* tungsten(IV) chloride (P1̄): r2SCAN+U+rVV10 and HSE06 ε∞ 3.90, ionic permittivity 2.33, index of refraction (n) 1.98, Δn 0.382, below-bandgap Fresnel reflectance 0.108, αe 14.5 Å³ per formula unit
* RbZn₄As₂P (P4/mmm): r²SCAN average self-force constant of Rb 23 N/m, average self-force constant of Zn 72 N/m, average self-force constant of As 122 N/m, average self-force constant of P 83 N/m
* Ag2PbGeS4 (Ama2): r²SCAN max. EO coefficient rij 17.6 pm/V, maximum electro-optic figure of merit n³r 382 pm/V, highest n³r normalized by the relative permittivity in the field direction 12.3 pm/V
* Ca3Sc2(SeO3)6 (R-3c), at 300 K: r²SCAN frequency ω at which the normalized cumulative κL reaches 50% 46 cm⁻¹, frequency ω at which the normalized cumulative κL reaches 90% 107 cm⁻¹
* SrP₃ (C2/m), holes in the valence band: HSE06+SOC thermoelectric power (TEP) at 600 K with doping of 1e+18 per cubic centimetre 225 μV K⁻¹, thermoelectric power (TEP) at 600 K with doping of 1e+19 per cubic centimetre 320 μV K⁻¹, thermoelectric power (TEP) at 600 K with doping of 1e+20 per cubic centimetre 156 μV K⁻¹, thermoelectric power (TEP) at 600 K with doping of 1e+21 per cubic centimetre 31 μV K⁻¹
* huntite-type neodymium iron borate: r2SCAN+U specific heat cv at 298 K 0.579 kJ/(kg K)
* Ga4V2O9 (P-3c1): r2SCAN+U gravimetric heat capacity (T = 300 K) 0.545 kJ/(kg K)
* YSeS (Immm): r2SCAN+SOC (remark: The undoped crystal's own electrons and holes change the coefficient by 10 μV/K or more up to 10¹⁸ per cm³ at 600 K and up to 10²⁰ at 900 K, and the second set's often at heavier doping and lower temperature too. Those values, of which some even have their sign reversed, hang on the gap, and on giving electrons and holes the same relaxation time. r2SCAN usually makes a gap too narrow. HSE06 gives these bands a gap of 1.24 eV) intrinsic carrier density at 600 K 3.1e+17 cm^-3, intrinsic carrier density at 900 K 5e+18 cm^-3
* SrRh2P2 (I4/mmm): r²SCAN ΔHf -1.05 eV per atom
* ThWO₄(TeO₃) (P2₁/c): r²SCAN average self-force constant of Th 244 N/m, average self-force constant of W 815 N/m, average self-force constant of Te 427 N/m, average self-force constant of O 236 N/m
* Hf2Si (I4/mcm): r²SCAN orientation-averaged linear CTE (100 K) 4.3 10⁻⁶/K, orientation-averaged linear CTE (200 K) 6.3 10⁻⁶/K, orientation-averaged linear CTE (300 K) 6.9 10⁻⁶/K, orientation-averaged linear CTE (400 K) 7.2 10⁻⁶/K, orientation-averaged linear CTE (500 K) 7.3 10⁻⁶/K, orientation-averaged linear CTE (700 K) 7.5 10⁻⁶/K
* Tl2PdCl4 (P4/mmm), at 300 K: r2SCAN+rVV10 frequency ω at which the normalized cumulative κL of 100 nm grains reaches 50% 26 cm⁻¹, frequency ω at which the normalized cumulative κL of 100 nm grains reaches 90% 95 cm⁻¹
* Ba₃Al₂N₄ (C2/c), at 600 K: r²SCAN median MFP of heat-carrying phonons 1.5 nm, κ-weighted median phonon speed 2.0 km/s, κ-weighted median phonon relaxation time 1.4 ps
* YNi₃AuB (P6/mmm): r²SCAN dω_max/dP 5.1 cm-1/GPa, mode gamma of the highest-energy phonon 1.30, lowest Grüneisen parameter among modes from 50 cm-1 upward 0.3, B 163 GPa
* GeP₂S₆ (R3): r2SCAN+rVV10 frequency of the highest phonon mode 591 cm⁻¹, frequency of the highest longitudinal optical (LO) mode at the Γ point 587 cm⁻¹, mean vibrational frequency 271 cm⁻¹, Debye temperature from the mean phonon frequency 520 K, widest gap in the phonon density of states 95 cm⁻¹, energy of zero-point lattice vibrations 50.4 meV/atom
* Sr2(NO3)(OH)3 (P-62m): r²SCAN (remark: signs depend on the cell's orientation) piezoelectric charge coefficient d11 -5.4 pC/N